Task: estimate the PET-OMat-S+D3(BJ) (machine-learned potential) result for GaAlP2 (P3m1) (+2% biaxial strain in the (0001) plane, other dimensions held).
Answer: strain energy per atom 10.27 meV per atom and average in-plane stress (σxx + σyy)/2 (tensile > 0) 3.921 GPa

Task: estimate the vdW-DF-C09 result for Al3PN2 (P3m1).
Answer: average volume per atom 13 Å3/atom